Simulation summary

Q: What does DFT-HSE06 give for ScIn$_3$S$_6$ (R32, rhombohedral) (R32-type order, 38% pairs of dissimilar atoms)?
A: The relative energy vs. R3 ordering is -0.043 meV/atom.